Calculated properties

La₂NiRhO₆ (C2/m, no. 12) | r2SCAN+U | spin polarization of the current: -98 %